{"formula": "Cd4 Cs3 O2 Rb1 Se4", "sg": "P1, no. 1", "xc": "HSE06", "alloy formation enthalpy from the C2/m parent compounds Cs₂Cd₂OSe₂ and Rb₂Cd₂OSe₂ [meV/atom]": 1.445}
{"formula": "Cu1 F6 Na1 Sr1", "sg": "P312, no. 149", "case": "neutral F-site vacancy (VF), 27-atom host supercell", "xc": "r²SCAN", "total spin moment per cell [μ_B]": 5, "maximum spin magnetic moment on a single atom [μ_B]": 1.238}
{"formula": "(110) Sn1 V1 W1 surface", "sg": "I4/mmm, no. 139", "case": "thickness t = 6.7 Å", "xc": "HISS", "remark": "doubtful", "work function φ [eV]": 4.72}
{"formula": "RbK7H2Cl2Br4", "sg": "Cm", "xc": "PET-OMat-S (machine-learned potential)", "formation enthalpy [eV per atom]": -1.49}